First-principles data

Compound  Symmetry  System  Theory  Calculated band gap [eV]
BaLaFeO4  #107  (100) surface, 7.5 Å slab  HISS  3.22
Sc3IrGa5  P-62m  (10-10) surface, 17.1 Å film  HISS  0.00
Nb2WMo6  #12  (100) surface, 6.1 Å slab  HSE06  0.00
NbRh5  -  (100) film, about 8 Å thick  PBEsol  0.00